We ran r2SCAN+rVV10 on Cu2ZnGeTe4 [I-42m] and found that its real part of the relative permittivity at 633 nm is 9.3 and its imaginary part of the dielectric constant at a wavelength of 633 nm is 4.1.